Computed values

SrZn2O3 in #71 | r2SCAN+D4 | theoretical band gap: 1.8 eV
CsRbLi2Se2 in P4mm | DFT-PBEsol (remark: without LO-TO splitting) | highest-frequency Γ mode without LO–TO splitting: 352 1/cm
KLiBe2Sb2 in #164 | HSE12s | theoretical E_g (direct): 1.754 eV
NaLiAg2HfS4 in #111, -1% biaxial strain in the (001) plane | DFT-HSE06 | theoretical E_g (direct): 3.685 eV
Pd3TeSe5 in #146 | DFT-r2SCAN | min. optical phonon freq. at Γ (imag. as negative): 95.20 1/cm
orthorhombic Sb2Se3 in #62, +1% uniaxial strain along [001] | rVV10 | strain energy E_s: 0.298 meV per atom | axial stress under uniaxial loading (tensile positive): 0.334 GPa
AlGaN2 in #8 | DFT-PBEsol | bulk modulus K: 196 GPa
BaRh3B2 in #191, +2% biaxial strain in the (0001) plane, other dimensions held | DFT-r2SCAN | average nearest-neighbor distance: 2.365 Å | shortest Rh nearest-neighbour distance: 2.247 Å | d_max from Rh to its first coordination shell: 2.247 Å
BaCaZnAg in #38 | DFT-PBEsol | volume per atom: 30 A^3/atom
AuGaTe2 in #122 | r2SCAN+SOC | formation energy from the elements: -0.3 eV/atom
Ti2AuB2 in #65 | PET-OMAD-S (machine-learned potential) (remark: without LO-TO splitting) | highest-frequency Γ mode without LO–TO splitting: 815 1/cm
KMgPCl6 in P312 | B3PW91 | theoretical band gap: 4.5 eV
Au2Br3Cl in #6, at 4 GPa | r2SCAN+rVV10 | theoretical band gap: 0.0 eV
K2AuAs in #63 | DFT-PBEsol | volume per atom: 29 A^3/atom
Ti2N in Pmmn, on the lattice of Mo2N | HSEsol | theoretical band gap: 0.0 eV
Nb2W in #139 | rev-vdW-DF2 | electronic density of states near the Fermi level (within about 0.2 eV): 0.954 states/eV per atom | mean carrier speed at the Fermi energy: 5.385 10⁵ m/s
PtSeTe in #12, +1.5% shear strain between [010] and [001] | HSE06+D3(BJ) | theoretical band gap: 0.0 eV
Rb2LiInF6 in Fm-3m | PET-OMAD-S (machine-learned potential) | min. optical phonon freq. at Γ (imag. as negative): 86.34 1/cm
Rh3CuIn4 in #123 | DFT-PBEsol | c33: 188.3 GPa | c44: 75.85 GPa | Poisson's ratio (Voigt–Reuss–Hill average): 0.352 | longitudinal acoustic velocity (polycrystalline average): 4.540 km/s | speed of sound (shear waves, polycrystal): 2.171 km/s | Debye temperature Θ_D from the average sound velocity: 287.2 K
Ag5Al in #123, +1.5% uniaxial strain along [100], other dimensions held | DFT-r2SCAN | average nearest-neighbor distance: 2.845 Å | shortest Ag nearest-neighbour distance: 2.782 Å | d_max from Ag to its first coordination shell: 2.957 Å
Sc2BiS in #12 | MS1 | electronic density of states near the Fermi level (within about 0.4 eV): 0.481 states/eV per atom
ZrNi2In3 in #191 | DFT-HSE06 (remark: doubtful: it includes the strain energy of another functional's geometry) | formation energy from the elements: -0.1 eV/atom
CaHSCl in #186 | DD-r2SCANH | theoretical band gap: 7.0 eV
Al5P4As in I-4, at 1.5 GPa | DFT-HSE06 | theoretical band gap: 2.2 eV